When the hcp Ru(0001) / melt-quenched TaN (thickness ≈ 5 Å) / hcp Ru(0001) trilayer (ground state among 3 small samples only, first-named layer at the bottom, close-packed rows parallel across the stack) is calculated with PBEsol + Landauer transport (remark: the same calculation in r2SCAN missed its lab check on sharp joins of pure metals; a learned potential made the glass), the specific resistance is 2.35 fΩ m², the ⟨R⟩, average electron reflection probability is 79.8 % and the Landauer conductance per unit area is 0.3397 ×10¹⁵ S/m².
When the Σ5 (001) twist grain boundary in rock-salt TaC is calculated with r2SCAN + Landauer transport (remark: this method missed its lab check on pure metals' clean boundaries; may not be converged), the specific resistance is 2.26 fΩ m², the ⟨R⟩, average electron reflection probability is 68.1 % and the Landauer conductance per unit area is 0.3008 ×10¹⁵ S/m².
When the Σ85 (760)[001] symmetric tilt grain boundary in fcc Al is calculated with r2SCAN + Landauer transport (remark: this method missed its lab check), the specific resistance is 0.225 fΩ m², the ⟨R⟩, average electron reflection probability is 23.5 % and the Landauer conductance per unit area is 1.046 ×10¹⁵ S/m².
We ran LAK + Landauer transport on the Σ3 (111)[1-10] symmetric tilt grain boundary (coherent twin) in fcc Au (remark: the same calculation in r2SCAN missed its lab check) and found that its specific resistance is 0.0278 fΩ m², its ⟨R⟩, average electron reflection probability is 2.31 % and its Landauer conductance per unit area is 0.8303 ×10¹⁵ S/m².